DFT results

We ran r2SCAN meta-GGA on Sr6Sn2O [P-3m1] and found that its formation energy is -1.11 eV/atom.
When P at the S position (P$_{S}$) (next to 2 Hg and 2 Zn) in HgZn$_5$S$_3$Se$_3$ [Pm] (1 of 6 replaced) is calculated with r2SCAN meta-GGA, the substitution energy is 1.92 eV.